Simulation summary

Q: What does r2SCAN give for interstitial H in Ti2Ga5Ge [P-4m2]?
A: The binding energy of an extra hydrogen atom to the host lattice is -0.88 eV, the relaxation volume Ω_rel of an interstitial hydrogen atom is 3.8 Å³ and the net cell magnetic moment change ΔM for one added H atom is 0.00 μB.

Task: estimate the r2SCAN result for interstitial H in calcite-type AlBO3 [R-3c].
Answer: binding energy of an extra hydrogen atom to the host lattice -3.47 eV, relaxation volume Ω_rel of an interstitial hydrogen atom 3.0 Å³ and net cell magnetic moment change ΔM for one added H atom 1 μB

Task: estimate the r2SCAN result for H in an interstitial position in La₃Co [Pnma].
Answer: binding energy of an extra hydrogen atom to the host lattice 0.91 eV, relaxation volume Ω_rel of an interstitial hydrogen atom 1.7 Å³ and net cell magnetic moment change ΔM for one added H atom 0.55 μB

Task: estimate the r2SCAN result for H in an interstitial position in RhPd₅ [P3̄m1] (remark: in a cell of 24 atoms).
Answer: binding energy of an extra hydrogen atom to the host lattice 0.07 eV and relaxation volume Ω_rel of an interstitial hydrogen atom 2.3 Å³

Task: estimate the r2SCAN result for H in an interstitial position in half-Heusler TiNiSn [F4̄3m] (remark: may include the filling of a band).
Answer: binding energy of an extra hydrogen atom to the host lattice -0.76 eV

Task: estimate the r2SCAN result for H in an interstitial position in Ti₄NbN₅ [P6₃/mmc] (remark: in a cell of 60 atoms).
Answer: binding energy of an extra hydrogen atom to the host lattice -1.32 eV and relaxation volume Ω_rel of an interstitial hydrogen atom 2.9 Å³

Q: What does r2SCAN give for interstitial H in Ba8Pd15B [R3m] (remark: in a cell of 24 atoms)?
A: The binding energy of an extra hydrogen atom to the host lattice is 0.67 eV and the relaxation volume Ω_rel of an interstitial hydrogen atom is -6.5 Å³.

Q: What does r2SCAN give for H in an interstitial position in antiperovskite Mn₃SnN?
A: The binding energy of an extra hydrogen atom to the host lattice is -0.76 eV, the relaxation volume Ω_rel of an interstitial hydrogen atom is 3.8 Å³ and the net cell magnetic moment change ΔM for one added H atom is 0.00 μB.

Task: estimate the r2SCAN result for H in an interstitial position in NiPt₂Si₃ [P2₁2₁2₁].
Answer: binding energy of an extra hydrogen atom to the host lattice -1.14 eV, relaxation volume Ω_rel of an interstitial hydrogen atom 5.0 Å³ and net cell magnetic moment change ΔM for one added H atom 0.00 μB

Task: estimate the r2SCAN result for interstitial H in Sr2La2Sc2GeSiO12 [R3].
Answer: binding energy of an extra hydrogen atom to the host lattice -3.07 eV, relaxation volume Ω_rel of an interstitial hydrogen atom 5.3 Å³ and net cell magnetic moment change ΔM for one added H atom 1 μB

Task: estimate the r2SCAN+rVV10 result for H in an interstitial position in KTe₄ [P2₁/c].
Answer: binding energy of an extra hydrogen atom to the host lattice -0.89 eV, relaxation volume Ω_rel of an interstitial hydrogen atom 8.9 Å³ and net cell magnetic moment change ΔM for one added H atom 0.00 μB

Task: estimate the r2SCAN result for H in an interstitial position in Al₂Si₂O₇ [P2₁/c].
Answer: binding energy of an extra hydrogen atom to the host lattice -3.05 eV, relaxation volume Ω_rel of an interstitial hydrogen atom 2.0 Å³ and net cell magnetic moment change ΔM for one added H atom 1 μB

Task: estimate the r2SCAN result for H in an interstitial position in Dy₆Ni₁₆Ge₇ [Fm3̄m] (remark: 4f moments left out).
Answer: binding energy of an extra hydrogen atom to the host lattice 1.26 eV, relaxation volume Ω_rel of an interstitial hydrogen atom -1.3 Å³ and net cell magnetic moment change ΔM for one added H atom 0.00 μB

Q: What does r2SCAN give for H in an interstitial position in monoclinic CoGe?
A: The binding energy of an extra hydrogen atom to the host lattice is -0.33 eV, the relaxation volume Ω_rel of an interstitial hydrogen atom is 2.8 Å³ and the net cell magnetic moment change ΔM for one added H atom is 0.00 μB.

Task: estimate the r2SCAN result for interstitial H in NiPd5 [P4/mmm].
Answer: binding energy of an extra hydrogen atom to the host lattice 0.15 eV and relaxation volume Ω_rel of an interstitial hydrogen atom 4.9 Å³

Q: What does r2SCAN give for H in an interstitial position in MgAuGa [P6̄2m]?
A: The binding energy of an extra hydrogen atom to the host lattice is -0.64 eV, the relaxation volume Ω_rel of an interstitial hydrogen atom is 5.6 Å³ and the net cell magnetic moment change ΔM for one added H atom is 0.00 μB.

Q: What does r2SCAN give for H in an interstitial position in Pt₅Ge₂ [C2/c] (remark: in a cell of 14 atoms)?
A: The binding energy of an extra hydrogen atom to the host lattice is -0.27 eV and the relaxation volume Ω_rel of an interstitial hydrogen atom is 2.8 Å³.

Q: What does r2SCAN+U give for interstitial H in Al3VO6 [R3]?
A: The binding energy of an extra hydrogen atom to the host lattice is -1.69 eV, the relaxation volume Ω_rel of an interstitial hydrogen atom is 5.1 Å³ and the net cell magnetic moment change ΔM for one added H atom is 1 μB.

Q: What does r2SCAN give for H in an interstitial position in Nd₁₂ScMg₄₅ [R3̄m] (remark: 4f moments left out)?
A: The binding energy of an extra hydrogen atom to the host lattice is 0.81 eV, the relaxation volume Ω_rel of an interstitial hydrogen atom is 0.7 Å³ and the net cell magnetic moment change ΔM for one added H atom is 0.07 μB.

Q: What does r2SCAN give for interstitial H in MgGaAlSnN4 [I-4] (remark: may include the filling of a band)?
A: The binding energy of an extra hydrogen atom to the host lattice is -1.91 eV.

Task: estimate the r2SCAN result for H in an interstitial position in PtSnGe [Cmce].
Answer: binding energy of an extra hydrogen atom to the host lattice -0.88 eV, relaxation volume Ω_rel of an interstitial hydrogen atom 8.2 Å³ and net cell magnetic moment change ΔM for one added H atom 0.00 μB

Task: estimate the r2SCAN result for H in an interstitial position in Y₆Nb₂₁C₂₆ [Fm3̄m].
Answer: binding energy of an extra hydrogen atom to the host lattice 1.19 eV, relaxation volume Ω_rel of an interstitial hydrogen atom 0.4 Å³ and net cell magnetic moment change ΔM for one added H atom 0.00 μB

Q: What does r2SCAN give for interstitial H in Fe12Rh16Ga3 [Fm-3m]?
A: The binding energy of an extra hydrogen atom to the host lattice is 0.09 eV, the relaxation volume Ω_rel of an interstitial hydrogen atom is 1.3 Å³, the net cell magnetic moment change ΔM for one added H atom is -0.11 μB and the decrease in total magnetic moment on adding one H atom is 0.11 μB.

Task: estimate the r2SCAN result for interstitial H in TaNbC2 [R-3m].
Answer: binding energy of an extra hydrogen atom to the host lattice -1.81 eV, relaxation volume Ω_rel of an interstitial hydrogen atom 3.6 Å³ and net cell magnetic moment change ΔM for one added H atom 0.00 μB